Calculated properties

KAg2PSe4(100) (space group I-42m), 13.7 Å film | MS0 | calculated E_g: 1.22 eV